Task: estimate the RPA+rSE@PBEsol//r2SCAN+rVV10 result for NH3 adsorbed on α-cristobalite SiO2(101) with 4.9 Si-H per nm² (coverage 0.61 per nm², intact) (remark: not checked against measurements).
Answer: adsorption energy, defined as E(adsorbate/surface) − E(surface) − E(free adsorbate) -0.23 eV

Q: What does HSE06-D3//r2SCAN+rVV10 give for Zr(NMe2)4 adsorbed on hydroxylated α-Al2O3(0001), with 15.3 bridging OH per nm² (associative (non-dissociative) adsorption at 0.73 nm⁻²) (remark: not checked against measurements)?
A: The adsorption energy, defined as E(adsorbate/surface) − E(surface) − E(free adsorbate) is -1.63 eV.

Q: What does HSE06-D3//r2SCAN+rVV10 give for HNEt2 adsorbed on hydroxylated monoclinic HfO2(-111), with 2.3 terminal OH and 2.3 bridging OH per nm² (associative (non-dissociative) adsorption at 0.76 nm⁻²) (remark: not checked against measurements)?
A: The adsorption energy, defined as E(adsorbate/surface) − E(surface) − E(free adsorbate) is -1.55 eV.

Q: What does HSE06-D3//r2SCAN+rVV10 give for MoCl₅ adsorbed on silicon (100)-(2×1) terminated with one H per dimer atom (associative (non-dissociative) adsorption at 0.85 nm⁻²) (remark: not checked against measurements; the gap nearly closes, so it's sensitive to the cell and method)?
A: The adsorption energy, defined as E(adsorbate/surface) − E(surface) − E(free adsorbate) is -1.00 eV.

Task: estimate the r2SCAN+rVV10//rev-vdW-DF2 result for CH2CCH2 adsorbed on Ru(10-11) (remark: the same calculation in rev-vdW-DF2 missed its lab check).
Answer: energy of adsorption (negative = exothermic) -3.27 eV and energy of formation from CH₄(g) and H₂(g) 1.93 eV